HSE06 + Boltzmann transport with a constant mean free path predicts that Zr3AlN [Cmcm] (r2SCAN structure, axes a < c < b) (remark: the same calculation in r2SCAN missed its lab check; so anisotropic that a polycrystal's value can lie far from the mean) has a weak-field ordinary Hall coefficient at 295 K with the magnetic field along the a axis of 16.8 ×10⁻¹⁰ m³/C, an ordinary low-field Hall coefficient RH for B ∥ b at 295 K (negative for electrons) of 1.24 ×10⁻¹⁰ m³/C, a low-field ordinary Hall coefficient RH at 295 K for B ∥ c of -2.41 ×10⁻¹⁰ m³/C and an orientation-averaged normal Hall coefficient at 295 K (low field, negative for n-type conduction) of 5.20 ×10⁻¹⁰ m³/C.
r2SCAN + Boltzmann transport with a constant relaxation time gives HfCd [P4/nmm, #129] (r2SCAN-relaxed structure) (remark: this method missed its lab check on Hall coefficients for a constant mean free path; a component's sign depends on the scattering that is assumed) a weak-field ordinary Hall coefficient at 295 K with the magnetic field along the a axis of 5.19 ×10⁻¹⁰ m³/C, a low-field ordinary Hall coefficient RH at 295 K for B ∥ c of 0.194 ×10⁻¹⁰ m³/C and an orientation-averaged normal Hall coefficient at 295 K (low field, negative for n-type conduction) of 3.52 ×10⁻¹⁰ m³/C.
HSE06 + Boltzmann transport with a constant mean free path gives high-pressure monoclinic NbS3 (DFT-r2SCAN optimised structure, b0 < a0 < c0) (remark: the same calculation in r2SCAN missed its lab check; without dispersion, so weakly bound layers or chains may lie too far apart; a component's sign depends on the scattering that is assumed; so anisotropic that a polycrystal's value can lie far from the mean; numerically unsure, as it hardly conducts in one direction) an orientation-averaged normal Hall coefficient at 295 K (low field, negative for n-type conduction) of -39.2 ×10⁻¹⁰ m³/C.
r2SCAN + Boltzmann transport with a constant relaxation time gives Y11Ni4In9 [Cmmm] (r2SCAN structure, axes c < a < b) (remark: this method missed its lab check on Hall coefficients for a constant mean free path; the mean Hall coefficient's sign depends on the scattering that is assumed; so anisotropic that a polycrystal's value can lie far from the mean) a weak-field ordinary Hall coefficient at 295 K with the magnetic field along the a axis of -3.84 ×10⁻¹⁰ m³/C, an ordinary low-field Hall coefficient RH for B ∥ b at 295 K (negative for electrons) of -4.73 ×10⁻¹⁰ m³/C, a low-field ordinary Hall coefficient RH at 295 K for B ∥ c of 5.75 ×10⁻¹⁰ m³/C and an orientation-averaged normal Hall coefficient at 295 K (low field, negative for n-type conduction) of -0.941 ×10⁻¹⁰ m³/C.
PBEsol + Boltzmann transport with a constant mean free path predicts that Heusler YPd2Pb [Fm-3m] (r2SCAN structure) (remark: the same calculation in r2SCAN missed its lab check; the lattice has imaginary phonons at 295 K in one or more functionals) has a low-field ordinary Hall constant at 295 K (positive if hole-like) of 2.48 ×10⁻¹⁰ m³/C.
LAK + Boltzmann transport with a constant relaxation time predicts that ScCuGe [P-62m, #189] (r2SCAN-relaxed structure) (remark: the same calculation in r2SCAN missed its lab check on Hall coefficients for a constant mean free path; the mean Hall coefficient's sign depends on the scattering that is assumed; so anisotropic that a polycrystal's value can lie far from the mean) has a weak-field ordinary Hall coefficient at 295 K with the magnetic field along the a axis of -10.8 ×10⁻¹⁰ m³/C, a low-field ordinary Hall coefficient RH at 295 K for B ∥ c of 45.5 ×10⁻¹⁰ m³/C and an orientation-averaged normal Hall coefficient at 295 K (low field, negative for n-type conduction) of 8.00 ×10⁻¹⁰ m³/C.
r2SCAN with spin–orbit coupling + Boltzmann transport with a constant relaxation time predicts that NP-LaPdSn (DFT-r2SCAN optimised structure, b0 < a0 < c0) (remark: the same calculation in r2SCAN missed its lab check on Hall coefficients for a constant mean free path) has a weak-field ordinary Hall coefficient at 295 K with the magnetic field along the a axis of 4.65 ×10⁻¹⁰ m³/C, an ordinary low-field Hall coefficient RH for B ∥ b at 295 K (negative for electrons) of -0.630 ×10⁻¹⁰ m³/C, a low-field ordinary Hall coefficient RH at 295 K for B ∥ c of 6.80 ×10⁻¹⁰ m³/C and an orientation-averaged normal Hall coefficient at 295 K (low field, negative for n-type conduction) of 3.60 ×10⁻¹⁰ m³/C.
LAK + Boltzmann transport with a constant mean free path predicts that Heusler ScPd2In [Fm-3m] (r2SCAN structure) (remark: the same calculation in r2SCAN missed its lab check; the lattice has imaginary phonons at 295 K in one or more functionals) has a low-field ordinary Hall constant at 295 K (positive if hole-like) of 0.990 ×10⁻¹⁰ m³/C.
r2SCAN + Boltzmann transport with a constant mean free path predicts that SrPd2P2 [I4/mmm, #139] (r2SCAN-relaxed structure) (remark: this method missed its lab check; the mean Hall coefficient's sign depends on the scattering that is assumed; the bands' parts of the mean Hall coefficient nearly cancel, so unequal scattering could change even its sign) has a weak-field ordinary Hall coefficient at 295 K with the magnetic field along the a axis of 0.175 ×10⁻¹⁰ m³/C, a low-field ordinary Hall coefficient RH at 295 K for B ∥ c of 0.227 ×10⁻¹⁰ m³/C and an orientation-averaged normal Hall coefficient at 295 K (low field, negative for n-type conduction) of 0.192 ×10⁻¹⁰ m³/C.
LAK + Boltzmann transport with a constant mean free path predicts that Y3Os [Pnma] (r2SCAN structure, axes c < a < b) (remark: the same calculation in r2SCAN missed its lab check) has a weak-field ordinary Hall coefficient at 295 K with the magnetic field along the a axis of -1.16 ×10⁻¹⁰ m³/C, an ordinary low-field Hall coefficient RH for B ∥ b at 295 K (negative for electrons) of -13.0 ×10⁻¹⁰ m³/C, a low-field ordinary Hall coefficient RH at 295 K for B ∥ c of -0.533 ×10⁻¹⁰ m³/C and an orientation-averaged normal Hall coefficient at 295 K (low field, negative for n-type conduction) of -4.91 ×10⁻¹⁰ m³/C.
r2SCAN with spin–orbit coupling + Boltzmann transport with a constant mean free path predicts that CaRhIn4 [Pmma] (r2SCAN structure, axes b < c < a) (remark: the same calculation in r2SCAN missed its lab check) has a weak-field ordinary Hall coefficient at 295 K with the magnetic field along the a axis of 7.15 ×10⁻¹⁰ m³/C, an ordinary low-field Hall coefficient RH for B ∥ b at 295 K (negative for electrons) of 3.71 ×10⁻¹⁰ m³/C, a low-field ordinary Hall coefficient RH at 295 K for B ∥ c of 10.1 ×10⁻¹⁰ m³/C and an orientation-averaged normal Hall coefficient at 295 K (low field, negative for n-type conduction) of 6.99 ×10⁻¹⁰ m³/C.
r2SCAN with spin–orbit coupling + Boltzmann transport with a constant mean free path gives Cs5Cd2Tl11 [Amm2, #38] (after r2SCAN structural relaxation, unit cell with a < c < b) (remark: the same calculation in r2SCAN missed its lab check; so anisotropic that a polycrystal's value can lie far from the mean) a weak-field ordinary Hall coefficient at 295 K with the magnetic field along the a axis of 154 ×10⁻¹⁰ m³/C, an ordinary low-field Hall coefficient RH for B ∥ b at 295 K (negative for electrons) of 135 ×10⁻¹⁰ m³/C, a low-field ordinary Hall coefficient RH at 295 K for B ∥ c of 109 ×10⁻¹⁰ m³/C and an orientation-averaged normal Hall coefficient at 295 K (low field, negative for n-type conduction) of 133 ×10⁻¹⁰ m³/C.